* CeFe₂Si₂ [No. 139]: DFT-r2SCAN modulus of rigidity (G) 69.4 GPa, Young's modulus E 167 GPa